First-principles data

According to rev-vdW-DF2 on r2SCAN+rVV10 geometries, the reaction Si-N + H2 → Si-H + H-N of one molecule with one Si-N bond in hydrogenated amorphous silicon carbonitride (SiCN:H) with 39% H (modelled as Si36N22C28H54) (at one 1.77 Å bond picked for a low product, with the attacked Si bonded to 1 H, 1 N and 2 C, and the leaving N to 1 H and 2 Si at angles of 114° and 121° to the bond) (remark: not checked against measurements; the glass is a bond-switching model) has an energy of the molecule beside the bond before it reacts (relative to the free gas and the empty glass) of -0.12 eV.
At the rev-vdW-DF2 on r2SCAN+rVV10 geometries level, the reaction Si-O + NH3 → Si-NH2 + H-O of one molecule with one Si-O bond in Si<sub>27</sub>C<sub>18</sub>O<sub>45</sub>H<sub>54</sub> model of organosilicate glass (SiCOH) with a methyl-to-silicon ratio of 2:3 (cleavage of one 1.63 Å bond chosen for a low-lying product, between an attacked Si bonded to 3 O and 1 C and a leaving O bridging 2 Si at an angle of 138°) (remark: not checked against measurements; the glass is a bond-switching model) shows an energy of the molecule beside the bond before it reacts (relative to the free gas and the empty glass) of 0.35 eV.